DFT results

1. RbLiPaS3 (space group Cmcm, #63): r2SCAN+rVV10 shifted to the HSE06 gap long-wavelength refractive index 2.10, high-frequency dielectric constant 4.40, refractive index at 589 nm 2.19, long-wavelength birefringence 0.170, birefringence at a wavelength of 589 nm 0.207, direct absorption onset at α = 1 μm⁻¹ 2.37 eV
2. ordered Hg0.25Zn0.75Te (space group Pmn2_1, #31): r2SCAN+rVV10 shifted to the HSE06 gap long-wavelength refractive index 2.85, high-frequency dielectric constant 8.10, refractive index at 589 nm 3.22, long-wavelength birefringence 0.035, birefringence at a wavelength of 589 nm 0.097, direct absorption onset at α = 1 μm⁻¹ 1.73 eV
3. RbScGeS3 (space group P2_1/m, #11): r2SCAN+rVV10 shifted to the HSE06 gap long-wavelength refractive index 2.56, high-frequency dielectric constant 6.53, refractive index at 589 nm 2.96, long-wavelength birefringence 0.476, birefringence at a wavelength of 589 nm 0.969, direct absorption onset at α = 1 μm⁻¹ 1.87 eV
4. Sr6MnO8 (space group Fm-3m, #225): r2SCAN+U shifted to the HSE06 gap long-wavelength refractive index 1.90, high-frequency dielectric constant 3.61, refractive index at 589 nm 1.97, Abbe number (ν_d) 18, direct absorption onset at α = 1 μm⁻¹ 3.62 eV, theoretical absorption onset relative to the band gap 0.27 eV
5. Sr2ZrMoO6 (space group P2_1/c, #14): r2SCAN+U shifted to the HSE06 gap long-wavelength refractive index 2.23, high-frequency dielectric constant 4.97, refractive index at 589 nm 2.05, long-wavelength birefringence 0.078, birefringence at a wavelength of 589 nm 0.454, direct absorption onset at α = 1 μm⁻¹ 1.77 eV
6. Na6ICl5 (space group C2/m, #12): r2SCAN+rVV10 shifted to the HSE06 gap long-wavelength refractive index 1.65, high-frequency dielectric constant 2.72, refractive index at 589 nm 1.67, long-wavelength birefringence 0.001, birefringence at a wavelength of 589 nm 0.001, Abbe number (ν_d) 41
7. K5PdAuO2 (space group P4/mmm): r2SCAN+rVV10 shifted to the HSE06 gap long-wavelength refractive index 2.20, high-frequency dielectric constant 4.85, refractive index at 589 nm 2.17, long-wavelength birefringence 0.004, birefringence at a wavelength of 589 nm 0.085, direct absorption onset at α = 1 μm⁻¹ 1.10 eV
8. Fr3CeF6 (space group C2/m): r2SCAN+U shifted to the HSE06 gap long-wavelength refractive index 1.52, high-frequency dielectric constant 2.30, refractive index at 589 nm 1.53, long-wavelength birefringence 0.003, birefringence at a wavelength of 589 nm 0.003, Abbe number (ν_d) 73
9. K2SbCl5 (space group P2_1/c, #14): r2SCAN+rVV10 shifted to the HSE06 gap long-wavelength refractive index 1.86, high-frequency dielectric constant 3.46, refractive index at 589 nm 1.92, long-wavelength birefringence 0.079, birefringence at a wavelength of 589 nm 0.091, Abbe number (ν_d) 22
10. NaAgSn2Br6 (space group R3, #146): r2SCAN+rVV10 shifted to the HSE06 gap long-wavelength refractive index 2.16, high-frequency dielectric constant 4.68, refractive index at 589 nm 2.31, long-wavelength birefringence 0.027, birefringence at a wavelength of 589 nm 0.040, Abbe number (ν_d) 10
11. CuSe4S2Br2 (space group P-1, #2): r2SCAN+rVV10 shifted to the HSE06 gap long-wavelength refractive index 2.79, high-frequency dielectric constant 7.76, refractive index at 589 nm 2.88, long-wavelength birefringence 0.665, birefringence at a wavelength of 589 nm 1.057, direct absorption onset at α = 1 μm⁻¹ 1.40 eV
12. C24H46Cl2P2Pt (space group P-1, #2): r2SCAN+rVV10 shifted to the HSE06 gap long-wavelength refractive index 1.71, high-frequency dielectric constant 2.92, refractive index at 589 nm 1.73, long-wavelength birefringence 0.065, birefringence at a wavelength of 589 nm 0.074, Abbe number (ν_d) 45